formula & space group & case & functional & result \\
\hline
Y$_{2}$Ir$_{4}$CuP$_{3}$ & #115 & - & r²SCAN & lattice constant a 4.041 Å; lattice constant c 9.798 Å \\
A15 Mo3Sn & Pm-3n & Cr substituting for Mo, 1 in 24 & r²SCAN & lattice constant a 5.082 Å; mean distance from the doped site to its 14 nearest neighbours 2.937 Å; change in volume per atom -0.671 % \\
B20 NiSi & P213 & Sn substituting for Si, 6.25% Sn & r²SCAN & lattice constant a 4.508 Å; mean distance from the doped site to its 7 nearest neighbours 2.552 Å; change in volume per atom 2.909 % \\
B20 RuSi & - & Si-site Au, sublattice concentration 1/16 & r²SCAN & lattice constant a 4.733 Å; mean distance from the doped site to its 13 nearest neighbours 2.763 Å; change in volume per atom 1.552 % \\
RhZn2Ga & P4/mmm & - & r²SCAN & lattice constant a 3.751 Å; lattice constant c 3.901 Å \\
ordered In$_{0.125}$Ga$_{0.875}$Te$_{0.5}$S$_{0.5}$ & #156 & Te-site As (site 2 of 4), sublattice concentration 1/12 & r²SCAN+D3(BJ) & lattice constant a 3.858 Å; lattice constant c 32.40 Å; mean distance from the doped site to its 3 nearest neighbours 2.388 Å; change in volume per atom -1.371 % \\
Ti2VSn & P4/mmm & - & GGA-PBEsol & lattice constant a 3.297 Å; lattice constant c 6.061 Å; density 6.691 g/cm³; mean distance to the nearest neighbour 2.740 Å; shortest distance between two atoms 2.696 Å \\
V5O12 & P1 & Ti substituting for V (site 5 of 5), 20% Ti & r²SCAN & lattice constant a 4.857 Å; lattice constant b 5.271 Å; lattice constant c 7.500 Å; mean distance from the doped site to its 2 nearest neighbours 1.796 Å; change in volume per atom 2.345 % \\
Fe6AlGe & P4/mmm & - & r²SCAN & lattice constant a 3.647 Å; lattice constant c 7.309 Å \\
Ti$_{3}$Nb$_{2}$Al$_{2}$C$_{3}$ & #160 & Nb-site Zr (site 2 of 2), with 16.7% zirconium & r²SCAN & lattice constant a 3.100 Å; lattice constant c 48.91 Å; mean distance from the doped site to its 3 nearest neighbours 2.289 Å; change in volume per atom 1.300 % \\
SiSe$_{2}$ & #14 & Si-site Sn (site 2 of 2), sublattice concentration 1/8 & HSE06+D3 & lattice constant a 6.577 Å; lattice constant b 17.21 Å; lattice constant c 6.341 Å; mean distance from the doped site to its 4 nearest neighbours 2.532 Å; change in volume per atom 2.934 % \\
TiMo$_{3}$ & #71 & - & r²SCAN & lattice constant a 3.159 Å; lattice constant b 4.418 Å; lattice constant c 8.954 Å; density 8.923 g/cm³; mean distance to the nearest neighbour 2.695 Å; mean distance from Ti to its 14 nearest neighbours 2.910 Å \\